Simulation summary

Within r2SCAN+SOC, Cs2Hf2O5 [#12] is found to have a r2SCAN band gap with spin-orbit coupling of 4.55 eV.
Mg3Sn2O7 [#36] was studied in r2SCAN+SOC, where its r2SCAN band gap with spin-orbit coupling equals 3.28 eV.
Within r2SCAN+SOC, Ag2BiCl5 [#15] is found to have a r2SCAN band gap with spin-orbit coupling of 1.70 eV.
K2ThBr2Cl4 [#139] was studied in r2SCAN+SOC, where its r2SCAN band gap with spin-orbit coupling equals 4.76 eV.
Within r2SCAN+SOC, Cs4CaGe3Br12 [Im-3m] is found to have a r2SCAN band gap with spin-orbit coupling of 1.61 eV.
Within r2SCAN+SOC, Ca6SnO8 [#225] is found to have a r2SCAN band gap with spin-orbit coupling of 3.88 eV.
Within r2SCAN+SOC, NaCaTlSn [#216] is found to have a r2SCAN band gap with spin-orbit coupling of 0.00 eV.
C2H9BKN [#14] was studied in r2SCAN+SOC, where its r2SCAN band gap with spin-orbit coupling equals 4.15 eV.
TlAcF4 [I41/amd] was studied in r2SCAN+SOC, where its r2SCAN band gap with spin-orbit coupling equals 4.81 eV.
Within r2SCAN+SOC, C18H17FO2S [#2] is found to have a r2SCAN band gap with spin-orbit coupling of 3.58 eV.
Sr2GaVO6 [Fm-3m] was studied in r2SCAN+SOC, where its r2SCAN band gap with spin-orbit coupling equals 1.72 eV.
Within r2SCAN+SOC, C15H22O2 [#5] is found to have a r2SCAN band gap with spin-orbit coupling of 3.24 eV.
Na2HgOCl2 [#63] was studied in r2SCAN+SOC, where its r2SCAN band gap with spin-orbit coupling equals 3.53 eV.
Within r2SCAN+SOC, LiAcUO5 [C2/c] is found to have a r2SCAN band gap with spin-orbit coupling of 1.90 eV.
Within r2SCAN+SOC, C17H15BF2N2O2 [P-1] is found to have a r2SCAN band gap with spin-orbit coupling of 1.95 eV.
Within r2SCAN+SOC, Ca2LaVN4 [Pmn21] is found to have a r2SCAN band gap with spin-orbit coupling of 2.11 eV.
Within r2SCAN+SOC, double perovskite LiBa2ReO6 is found to have a r2SCAN band gap with spin-orbit coupling of 2.28 eV.
Within r2SCAN+SOC, Ba3Bi4 [#43] is found to have a r2SCAN band gap with spin-orbit coupling of 0.00 eV.
Rb2SiF6 [P63mc] was studied in r2SCAN+SOC, where its r2SCAN band gap with spin-orbit coupling equals 8.30 eV.
RbBe2F5 [C2] was studied in r2SCAN+SOC, where its r2SCAN band gap with spin-orbit coupling equals 8.21 eV.
Within r2SCAN+SOC, Y3Cu3Sb4 [#220] is found to have a r2SCAN band gap with spin-orbit coupling of 0.34 eV.
Within r2SCAN+SOC, Rb2Ag2CaBr6 [#12] is found to have a r2SCAN band gap with spin-orbit coupling of 3.03 eV.
SrAgTaS4 [#11] was studied in r2SCAN+SOC, where its r2SCAN band gap with spin-orbit coupling equals 2.24 eV.
Within r2SCAN+SOC, CuSnSbSe3 [#11] is found to have a r2SCAN band gap with spin-orbit coupling of 0.43 eV.